Calculated properties

| crystal | symmetry | theory | mean atomic volume [A^3/atom] |
|---|---|---|---|
| B6P (boron subphosphide) | Pmna, #53 | DFT (r2SCAN) | 9.0 |